{"formula": "amorphous InZnO_x (In/Zn = 1/1)", "case": "O atom (bonded to 3 In and 1 Zn; 2.84 Å from the defect) at an O vacancy (charge +2; the missing O was bonded to 1 In and 3 Zn; nearest metals Zn at 2.3 Å, Zn at 2.3 Å, Zn at 2.5 Å, In at 2.5 Å and Zn at 3.0 Å)", "xc": "DFT-r2SCAN", "remark": "such values missed their lab check; a learned potential made the glass", "electric quadrupole coupling constant C_Q of the O-17 nucleus [MHz]": 2.88, "η (EFG)": 0.69}
{"formula": "pair of neutral K and Pd atoms in vacuum", "case": "lowest electronic state found, relative to the separated-atom limit", "xc": "scalar-relativistic MP2", "remark": "not checked against measurements", "energy relative to the separated atoms at R = 0.7 Å [eV]": 532.5, "energy relative to the separated atoms at R = 0.8 Å [eV]": 311.2, "energy relative to the separated atoms at R = 0.9 Å [eV]": 186.8, "energy relative to the separated atoms at R = 1 Å [eV]": 115.8, "energy relative to the separated atoms at R = 1.1 Å [eV]": 73.56, "energy relative to the separated atoms at R = 1.2 Å [eV]": 47.04}